Simulation summary

WTiZrSi₆ in P2 | LAK | density of states within about 0.2 eV of the Fermi level 0.229 states/eV per atom